Simulation summary

| Crystal | Symmetry | Functional | Remark | B/G ratio | Longitudinal sound velocity [km s⁻¹] | Transverse wave speed cT [km s⁻¹] | Average acoustic velocity [km s⁻¹] | Characteristic Debye temperature Θ [K] | κL,min [W/mK] |
|---|---|---|---|---|---|---|---|---|---|
| hexagonal Nb2Ni3Al | P6_3/mmc | DFT (r2SCAN) | metallic, and in good metals electrons carry most of the heat | 2.06 | 6.35 | 3.44 | 3.84 | 482 | 1.3 |
| CoCuZnGa | P4mm | DFT (r2SCAN) | metallic, and in good metals electrons carry most of the heat | 2.51 | 5.01 | 2.56 | 2.87 | 370 | 1.1 |
| monoclinic Ca3Mg2Ga4 | C2/m | DFT (r2SCAN) | metallic, and in good metals electrons carry most of the heat | 1.44 | 4.87 | 2.92 | 3.24 | 334 | 0.72 |
| trigonal Cs2RbSb2Cl9 | P-3m1 | r2SCAN+rVV10 | - | 1.93 | 2.79 | 1.55 | 1.72 | 162 | 0.33 |
| Sc3Sn | P63/mmc | DFT (r2SCAN) | metallic, and in good metals electrons carry most of the heat | 1.72 | 5.26 | 3.01 | 3.35 | 351 | 0.78 |
| hexagonal Y2Ni3Cu | P6_3/mmc | DFT (r2SCAN) | metallic, and in good metals electrons carry most of the heat | 2.59 | 4.90 | 2.47 | 2.77 | 331 | 0.88 |
| tetragonal Zr2MoZn | P4/mmm | DFT (r2SCAN) | metallic, and in good metals electrons carry most of the heat | 3.68 | 4.68 | 2.09 | 2.36 | 265 | 0.70 |
| hexagonal Nb3AsSe3 | P6_3/m | DFT (r2SCAN) | metallic, and in good metals electrons carry most of the heat | 1.71 | 4.83 | 2.77 | 3.07 | 328 | 0.74 |